At the ωB97X-D3(BJ) level, the vapor-phase conversion of GaH$_2$(CH$_3$) and BH$_3$ into GaH$_3$ and BH$_2$CH$_3$ by exchange of ligands shows a ΔS$_r$(T = 298 K, P = 1 bar) of -2.6 J/(mol K) and a ΔZPE of reaction of 0.0 kJ/mol.
At the ωB97X-D3(BJ) level, the reaction RhCl3(g) + SiH2Cl2(g) → Rh(SiHCl2)Cl2(g) + HCl(g) (remark: a ground state's spin is unsure) shows a ΔS$_r$(T = 298 K, P = 1 bar) of -18.3 J/(mol K) and a ΔZPE of reaction of -4.3 kJ/mol.
At the ωB97X-D3(BJ) level, the gas-phase ligand exchange BBr3 + SiH2I2 → BBr2I + SiH2BrI shows a ΔS$_r$(T = 298 K, P = 1 bar) of 15.6 J/(mol K) and a ΔZPE of reaction of 0.0 kJ/mol.
At the ωB97X-D3(BJ) level, the gas-phase oxidative addition of HBr to Rh(CH$_2$CHCH$_2$)(CO)$_2$ to form RhH(CH$_2$CHCH$_2$)Br(CO)$_2$ (remark: the path may end in a higher isomer of the product) shows a ΔS$_r$(T = 298 K, P = 1 bar) of -156.0 J/(mol K) and a ΔZPE of reaction of 13.0 kJ/mol.
According to ωB97X-D3(BJ), the protolytic elimination of HCl from MoH(O)$_2$Cl + H$_2$ to form MoH$_2$(O)$_2$ in the gas phase has a ΔS$_r$(T = 298 K, P = 1 bar) of 16.4 J/(mol K) and a ΔZPE of reaction of 5.6 kJ/mol.
According to ωB97X-D3(BJ), the gas-phase abstraction reaction between Al(N(CH$_3$)$_2$)3 and oxygen atoms producing Al(CH$_3$NCH$_2$)(N(CH$_3$)$_2$)2 plus OH has a ΔS$_r$(T = 298 K, P = 1 bar) of 45.1 J/(mol K) and a ΔZPE of reaction of -14.5 kJ/mol.
According to ωB97X-D3(BJ), the gas-phase ligand exchange HfH2I2 + SiH4 → HfH3I + SiH3I has a ΔS$_r$(T = 298 K, P = 1 bar) of 13.9 J/(mol K) and a ΔZPE of reaction of -2.7 kJ/mol.
According to ωB97X-D3(BJ), the gas-phase silylation Al(CH3)2Cl + Si2Cl6 → Al(SiCl3)(CH3)2 + SiCl4 has a ΔS$_r$(T = 298 K, P = 1 bar) of 2.1 J/(mol K) and a ΔZPE of reaction of -0.7 kJ/mol.